Calculated properties

L10 PdPt was studied in r2SCAN, where its real part of the dielectric constant at a wavelength of 633 nm equals -24 and its imaginary part of the relative permittivity at 633 nm equals 21.
Ti₄CSb₂N (P3̄m1, no. 164) was studied in r2SCAN, where its real part of the dielectric constant at a wavelength of 633 nm equals -3.6 and its imaginary part of the relative permittivity at 633 nm equals 19.
Within r2SCAN, MgZrCu (P-62m) is found to have a real part of the dielectric constant at a wavelength of 633 nm of -8.6 and an imaginary part of the relative permittivity at 633 nm of 17.
SrMg₇Zn₅ (Imm2, no. 44) was studied in r2SCAN, where its real part of the dielectric constant at a wavelength of 633 nm equals -25 and its imaginary part of the relative permittivity at 633 nm equals 21.
PdPt₇Si₂ (I4/mmm, no. 139) was studied in r2SCAN, where its real part of the dielectric constant at a wavelength of 633 nm equals -8.0 and its imaginary part of the relative permittivity at 633 nm equals 18.
Within r2SCAN, Y₂AuGa₃ (Fmmm, no. 69) is found to have a real part of the dielectric constant at a wavelength of 633 nm of -3.8 and an imaginary part of the relative permittivity at 633 nm of 18.
HfPt₁₂In₃ (P4/mmm, no. 123) was studied in r2SCAN, where its real part of the dielectric constant at a wavelength of 633 nm equals 7.7 and its imaginary part of the relative permittivity at 633 nm equals 38.
Within r2SCAN, La₃NiAu₃ (Imm2, no. 44) is found to have a real part of the dielectric constant at a wavelength of 633 nm of -5.2 and an imaginary part of the relative permittivity at 633 nm of 14.